formula	symmetry	theory	remark	result
rhombohedral Na3Tl3VCl8	R-3m, rhombohedral	r²SCAN+U+rVV10 shifted to the HSE06 gap	-	refractive index extrapolated to infinite wavelength 1.83; electronic contribution to the dielectric constant 3.35; refractive index at a wavelength of 589 nm 1.88; long-wavelength birefringence 0.070; birefringence at a wavelength of 589 nm 0.077; threshold energy for direct absorption of 1 per micrometer 4.75 eV
Mn(N2H4)(SO4)	Pccn	r²SCAN shifted to the HSE06 gap	-	refractive index extrapolated to infinite wavelength 1.61; electronic contribution to the dielectric constant 2.60; refractive index at a wavelength of 589 nm 1.62; long-wavelength birefringence 0.038; birefringence at a wavelength of 589 nm 0.040; Abbe coefficient 73
CaTaF7	P21/m	r²SCAN shifted to the HSE06 gap	-	refractive index extrapolated to infinite wavelength 1.57; electronic contribution to the dielectric constant 2.46; refractive index at a wavelength of 589 nm 1.58; long-wavelength birefringence 0.012; birefringence at a wavelength of 589 nm 0.012; Abbe coefficient 78
cubic Ba2InRuO6	Fm-3m, cubic	r²SCAN shifted to the HSE06 gap	-	refractive index extrapolated to infinite wavelength 2.29; electronic contribution to the dielectric constant 5.25; refractive index at a wavelength of 589 nm 2.43; threshold energy for direct absorption of 1 per micrometer 2.95 eV; calculated absorption onset relative to the band gap 0.38 eV; threshold energy for direct absorption of 10 per micrometer 3.07 eV
monoclinic KMn(CN)3	P21/c, monoclinic	r²SCAN shifted to the HSE06 gap	-	refractive index extrapolated to infinite wavelength 1.95; electronic contribution to the dielectric constant 3.80; refractive index at a wavelength of 589 nm 2.44; long-wavelength birefringence 0.091; birefringence at a wavelength of 589 nm 0.315; threshold energy for direct absorption of 1 per micrometer 2.14 eV
monoclinic Ba3Ta2Se8	P2, monoclinic	r²SCAN+rVV10 shifted to the HSE06 gap	-	refractive index extrapolated to infinite wavelength 3.03; electronic contribution to the dielectric constant 9.16; refractive index at a wavelength of 589 nm 3.94; long-wavelength birefringence 0.071; birefringence at a wavelength of 589 nm 0.530; threshold energy for direct absorption of 1 per micrometer 1.41 eV
KBaSiO3(OH)	P21	r²SCAN shifted to the HSE06 gap	-	refractive index extrapolated to infinite wavelength 1.62; electronic contribution to the dielectric constant 2.63; refractive index at a wavelength of 589 nm 1.64; long-wavelength birefringence 0.017; birefringence at a wavelength of 589 nm 0.017; Abbe coefficient 61
Sr(BH4)2	Pbcn	r²SCAN shifted to the HSE06 gap	-	refractive index extrapolated to infinite wavelength 1.61; electronic contribution to the dielectric constant 2.59; refractive index at a wavelength of 589 nm 1.63; long-wavelength birefringence 0.023; birefringence at a wavelength of 589 nm 0.025; Abbe coefficient 46
orthorhombic Ce2(SeO3)3	Pnma, orthorhombic	r²SCAN+U shifted to the HSE06 gap	-	refractive index extrapolated to infinite wavelength 1.86; electronic contribution to the dielectric constant 3.45; refractive index at a wavelength of 589 nm 1.88; long-wavelength birefringence 0.062; birefringence at a wavelength of 589 nm 0.065; Abbe coefficient 46
tetragonal CaMnGe	P4/nmm, tetragonal	r²SCAN shifted to the HSE06 gap	-	refractive index extrapolated to infinite wavelength 3.96; electronic contribution to the dielectric constant 15.6; refractive index at a wavelength of 589 nm 4.18; long-wavelength birefringence 0.273; birefringence at a wavelength of 589 nm 0.072; threshold energy for direct absorption of 1 per micrometer 0.65 eV
monoclinic LaTmS3	P21/m, monoclinic	r²SCAN shifted to the HSE06 gap	-	refractive index extrapolated to infinite wavelength 2.56; electronic contribution to the dielectric constant 6.54; refractive index at a wavelength of 589 nm 2.75; long-wavelength birefringence 0.016; birefringence at a wavelength of 589 nm 0.026; threshold energy for direct absorption of 1 per micrometer 2.41 eV
orthorhombic CaFeGaO4	Cmcm, orthorhombic	r²SCAN+U shifted to the HSE06 gap	-	refractive index extrapolated to infinite wavelength 1.87; electronic contribution to the dielectric constant 3.49; refractive index at a wavelength of 589 nm 1.91; long-wavelength birefringence 0.121; birefringence at a wavelength of 589 nm 0.135; Abbe coefficient 27
trigonal plutonium(III) oxysulfide (Pu2O2S)	P-3m1, trigonal	r²SCAN shifted to the HSE06 gap	-	refractive index extrapolated to infinite wavelength 2.57; electronic contribution to the dielectric constant 6.60; refractive index at a wavelength of 589 nm 3.05; long-wavelength birefringence 0.213; birefringence at a wavelength of 589 nm 0.752; threshold energy for direct absorption of 1 per micrometer 2.28 eV
CaMoO3	P-1	r²SCAN+U shifted to the HSE06 gap	-	refractive index extrapolated to infinite wavelength 2.55; electronic contribution to the dielectric constant 6.52; long-wavelength birefringence 0.539; birefringence at a wavelength of 589 nm 0.537; threshold energy for direct absorption of 1 per micrometer 1.53 eV; calculated absorption onset relative to the band gap 0.14 eV
cubic Fr2ErAgBr6	Fm-3m, cubic	r²SCAN+rVV10 shifted to the HSE06 gap	4f levels left out	refractive index extrapolated to infinite wavelength 1.88; electronic contribution to the dielectric constant 3.53; refractive index at a wavelength of 589 nm 1.92; Abbe coefficient 29; threshold energy for direct absorption of 1 per micrometer 4.93 eV; calculated absorption onset relative to the band gap 0.47 eV
monoclinic MnO(PO4)	C2/c, monoclinic	r²SCAN+U shifted to the HSE06 gap	-	refractive index extrapolated to infinite wavelength 2.14; electronic contribution to the dielectric constant 4.58; refractive index at a wavelength of 589 nm 2.31; long-wavelength birefringence 0.096; birefringence at a wavelength of 589 nm 0.119; threshold energy for direct absorption of 1 per micrometer 2.28 eV